Q: What does PBE0-D3(BJ)/SMD//B3LYP-D4 give for OH⁻ attack on a SiH(GeH3)(SiH3)-GeH3 cluster representing SiGe with Si–Ge bond rupture in aqueous medium (3 further explicit waters, etchant at 1 mol/L, associative path) (remark: this method missed its lab check; no saddle was found, so a constrained structure stands in for it)?
A: The Gibbs energy of the second transition state relative to the separated reactants (Si-Ge breaks, 25 °C) is 32.9 kJ/mol.

Task: estimate the hybrid DFT (HSE06) result for a regular C-C bond with added H and OH near the interface of SiO2 on the polar faces of 4H-SiC (model 4) (1.1 Å into the 4H-SiC from interface 1, the Si face, (0001), of 4H-SiC against SiO2) (remark: one site in one model; a lower structure may be missing; the passivant doesn't stay bonded at the defect; the defect moves or rebonds away from this site; its depth differs with its charge; not checked against measurements).
Answer: binding energy (positive if bound) relative to a free H atom and a free OH radical (charge -1 before and after) 5.08 eV

Task: estimate the r2SCAN+rVV10 result for the band of the torsion of OH bonded to Si (one mode per cell) at the reacting site after the step O-H* + SiMe3(NMe2) → O-SiMe3* + HNMe2 on α-quartz SiO2(0001), geminal silanol density 9.7 nm⁻² (1.4 nm² cell) (remark: such values missed their lab check in r2SCAN+rVV10; the product may have lower forms; less sure, as it couples to atoms that were held).
Answer: harmonic wavenumber 731 cm-1 and harmonic wavenumber with D in place of H 520 cm-1

Q: What does PBEsol on r2SCAN+rVV10 geometries give for an isolated slab with 6 metal-atom layers built from bulk P42/nmc Hf0.5Zr0.5O2 in the (001) orientation (indexed on a 3.6 × 3.6 × 5.2 Å cell, Hf and Zr in alternate planes, with 1 × (O replaced by 2 F) on each face per 26 Å² cell) (remark: not checked against measurements; the film left that phase as it relaxed, and what it became depends on the search; the bare film is only metastable)?
A: The energy change from the bare film (per O replaced by 2 F, taking up HF and giving off H2O, negative if favorable) is -2.714 eV.

Q: What does r2SCAN+rVV10 give for TSA/clean GaAs(110) (coverage 0.74 per nm², intact)?
A: The deformation energy of the surface is 0.05 eV, the deformation energy of the adsorbate is 0.09 eV, the interaction energy of the deformed adsorbate and surface is -0.94 eV and the nonlocal dispersion term of the adsorption energy is -0.37 eV.

Task: estimate the r2SCAN on r2SCAN+rVV10 geometries result for a C atom (bonded to H and 2 C, and to Ge of the surface) of intact adsorbed RuCp2 on Si0.5Ge0.5(100)-p(2×2) (clean, asymmetric-dimer model) (coverage 0.82 per nm²) (remark: one random arrangement of the alloy; partly dissociated, with a bond stretched by over 18%).
Answer: Bader charge of C (ground state) -0.24 e, Bader charge of C (with the core hole, counting its charge) -1.09 e and adsorbate's gain of Bader electrons with the core hole (which overstates the charge transfer) 0.55

Q: What does RPBE//r2SCAN+rVV10 give for the removal of one surface atom as H2O(g) on α-Al2O3(0001) (initially bare) at a coverage of 2.9 HF/nm² (1.37 nm² cell) (remark: not checked against measurements; an upper bound)?
A: The removal energy (at the easiest site found, with any ligands taken from the surface) is 1.78 eV.

Task: estimate the RPBE//rev-vdW-DF2 result for Mo(CO)6 adsorbed on the silicon-terminated (112) face of tetragonal MoSi2 already covered with 6.1 chlorine atoms per square nanometer (1.65 nm² cell) (remark: the same calculation in rev-vdW-DF2 missed its lab check on clean surfaces; the surface itself rearranges; the search may have missed a lower arrangement of the layer; may include a further rebuilding of the surface).
Answer: adsorption energy (negative if bound) 0.32 eV

Task: estimate the r2SCAN on HSE06 geometries result for N on O's site next to Y on Hf's site in monoclinic HfO2 (P21/c) (charge -1, spin 1/2, on the O site with 4 Hf at a mean 2.20 Å, about C1 symmetry, nucleus: O with 2 Hf at 2.00 to 2.08 Å and 1 Y at 2.16 Å, 2.67 Å from the atom with the most spin) (remark: this charge is never the stable one).
Answer: quadrupole coupling eQVzz/h of ¹⁷O -1.01 MHz and net spin on the atom (in its Voronoi cell) 0.027 electrons

Task: estimate the DFT (r2SCAN) result for the B_Ga–Sn_Ga pair in gallium nitride (GaN) (charge +1, C1 symmetry, local vibrational mode: the 6th highest of 7, in a phonon gap) (remark: its lab check passed, but had no case like this).
Answer: isotope shift of the harmonic wavenumber (¹⁰B in place of ¹¹B at the defect's B) 4.3 cm-1

Task: estimate the r2SCAN+rVV10//rev-vdW-DF2 result for the reaction Ru(C6H6)(tmm)* → Ru(CH2C(CH)CH2)(C6H6)* + H* on Ru(0001) precovered with 10.1 O per nm² (1.59 nm² cell, tmm: trimethylenemethane) (remark: the same calculation in rev-vdW-DF2 missed its lab check on clean surfaces' barriers).
Answer: activation barrier from the adsorbed reactant 1.14 eV and energy of the transition state less that on the clean surface, both relative to the gas 1.19 eV

Task: estimate the DD-r2SCAN result for Bi on Si's site next to Te on Si's site in diamond cubic Si (Fd-3m) (net spin 0 μB at charge +3 and 1 μB at charge +2) (remark: one charge is never the lowest (negative U); the pair isn't bound at some charges).
Answer: mass-weighted displacement ΔQ between the charge states (+3/+2) 3.63 amu^½ Å and largest displacement of an atom between the charge states (+3/+2) 0.26 Å

Task: estimate the HSE06 on r2SCAN geometries result for a Ga atom (bonded to 5 O; 1.85 Å from the defect) at an O vacancy (charge 0; the missing O was bonded to 2 In and 2 Ga; nearest metals In at 1.8 Å, Ga at 1.8 Å, In at 2.1 Å, Ga at 2.3 Å and Ga at 3.7 Å) in a-In-Ga-O (cation ratio In:Ga = 2:1) (remark: such values missed their lab check; a learned potential made the glass).
Answer: quadrupole coupling C_Q of ⁷¹Ga 13.5 MHz

Q: What does r2SCAN + Landauer transport give for the Σ7 (41-50)[0001] symmetric tilt grain boundary in hcp Hf (remark: this method missed its lab check; may include another fault beside the boundary; a lower structure may exist; may depend on the cell's size; the boundary is a wide layer)?
A: The specific resistance is 3.74 fΩ m², the mean electron reflection probability is 65.8 % and the Landauer conductance per area is 0.1757 ×10¹⁵ S/m².

Q: What does r2SCAN molecular dynamics give for the recoil ejection of Se from the surface of ML WSe2 (kick 50° from the outward normal at a random open azimuth to the Se atom, which has 3 Se-W bonds to the surface and is outermost, 1.51 nm² cell at 0 K) (remark: it passes close to another atom)?
A: The threshold recoil energy is 6.84 eV and the ratio of the threshold recoil energy to the frozen-atom removal energy is 1.17.

Task: estimate the DD-r2SCAN + one-dimensional multiphonon theory with HSE06 coupling result for Ti on Al's site next to interstitial H in wurtzite AlN (P63mc) (net spin 1 μB at charge +1 and 0 μB at charge 0, in a metastable form at charge 0) (remark: one charge is never the lowest (negative U); a lower electronic state was found; such values missed their lab check badly, and real capture can be far faster).
Answer: direct multiphonon capture cross-section at 300 K (electron capture at charge +1) 1.9e-14 cm²

Q: What does hybrid DFT (HSE06) give for a Ge_Zn center in ordered Mg0.125Zn0.875Se (F-43m) (an ordered alloy, on the 4b site with 4 Se neighbours at a mean 2.47 Å)?
A: The distance from the Ge atom to its nearest neighbour, Se (charge +2) is 2.40 Å, the displacement of the Ge atom from the lattice site (charge +2) is 0.01 Å, the distance from the Ge atom to its nearest neighbour, Se (charge +1) is 2.52 Å and the displacement of the Ge atom from the lattice site (charge +1) is 0.01 Å.

Task: estimate the DFT (r2SCAN) result for a Ga atom (bonded to 5 O; 2.66 Å from the defect) at interstitial H (charge -1; as a hydroxyl; nearest metals Ga at 2.3 Å, Ga at 2.5 Å, Ga at 2.7 Å, Ga at 2.8 Å and Ga at 3.0 Å) in amorphous Ga2O3 (remark: not checked against measurements; a learned potential made the glass; metals trap two of the electrons; includes a lasting rearrangement of the glass; without the cell's charged background, about 0.2 eV higher per unit of positive charge; with the core hole its sign may differ).
Answer: initial-state Ga 1s binding-energy shift (relative to its element's mean in the defect-free film) -0.58 eV and initial-state Ga 1s binding-energy shift (relative to the same atom without the defect) 0.06 eV

Q: What does binary-encounter-Bethe (BEB) theory on G0W0 levels//ωB97X-D3(BJ) give for gaseous AlEt3 (name: triethylaluminium) (remark: not checked against measurements)?
A: The total electron-impact ionization cross section at 70 eV is 22.2 Å², the total electron-impact ionization cross section at 100 eV is 21.2 Å², the total electron-impact ionization cross section at 200 eV is 16.3 Å², the total electron-impact ionization cross section at 500 eV is 9.36 Å² and the total electron-impact ionization cross section at 1000 eV is 5.62 Å².

Q: What does r2SCAN with semicore states give for an O atom (bonded to 1 In, 1 Ga and 2 Zn at 1.86 to 2.34 Å) in non-crystalline In–Ga–Zn oxide with [In]:[Ga]:[Zn] = 1:2:1 (defect-free, quenched sample 6) (remark: such values missed their lab check; a learned potential made the glass)?
A: The quadrupole coupling C_Q of ¹⁷O is 2.31 MHz.

Task: estimate the optB86b-vdW on r2SCAN geometries result for lanthanum diffusion by exchange with a vacancy in molybdenum mononitride (MoN) (Pnma) (on Mo's site, paired with a vacancy of Mo, axes b < c < a, rich limits set by the pure elements or spontaneous vacancies, ignoring other compounds) (remark: the same calculation in r2SCAN missed its lab check; the perfect host can distort, which makes this less sure; a structure wasn't relaxed in its final electronic state; diffusion in real samples may be far faster).
Answer: activation energy of diffusion with equilibrium vacancies (Mo-rich) 3.10 eV and activation energy of diffusion with equilibrium vacancies (N-rich) 2.02 eV

Task: estimate the r2SCAN ΔSCF result for a Zn atom (neighbours O at 1.90, 1.98 and 1.98 Å; H at 1.67 Å; nearest metal Zn at 2.82 Å; 1.67 Å from the defect) at an O vacancy holding one H (charge +1; as H on metal; the missing O was bonded to 1 In and 3 Zn; nearest metals Zn at 1.8 Å, In at 2.1 Å, Zn at 2.5 Å, Zn at 2.6 Å and Zn at 2.9 Å) in a-In-Zn-O (cation ratio In:Zn = 1:3) (remark: not checked against measurements; a learned potential made the glass; without the cell's charged background, about 0.2 eV higher per unit of positive charge).
Answer: core-level Zn 2p binding-energy shift (relative to its element's mean in the defect-free film) 0.17 eV

Task: estimate the HISS result for a regular Si-O bond near the interface of SiO2 on the polar faces of GaN (1.3 Å into the amorphous SiO2 from interface 1, the Ga face, (0001), of GaN against SiO2, total charge 0, reaction: Si-O + NH3 → Si-NH2 + H-O) (remark: one path at one site in one model; not checked against measurements).
Answer: energy of the transition state relative to the neutral site alone and NH3 in the gas 2.07 eV and energy of the final state relative to the neutral site alone and NH3 in the gas -1.15 eV

Task: estimate the r2SCAN+rVV10 result for a supported In_3 cluster on 1L SnS2 (1T polytype) (lowest form found, unreacted with the surface) (remark: this method missed its lab check).
Answer: binding energy per atom against isolated adatoms (positive if bound) -0.12 eV, energy to detach one atom as an isolated adatom -0.15 eV and binding energy per atom against free atoms (positive if bound) 2.25 eV